DFT results

amorphous GeO2, reaction Ge-O + CH3OH → Ge-OCH3 + H-O of one molecule with one Ge-O bond, at one 1.76 Å bond picked as typical, with the attacked Ge bonded to 4 O, and the leaving O to 2 Ge at an angle of 126° to the bond, in the product
functional: r2SCAN+rVV10
remark: a learned potential made the glass; the attacked bond doesn't fully break
distance from the attacked Ge to the leaving O: 2.06 Å
distance from the attacked Ge to the molecule's O: 1.81 Å
distance from the molecule's O to the transferred H: 2.36 Å
distance from the leaving O to the transferred H: 0.99 Å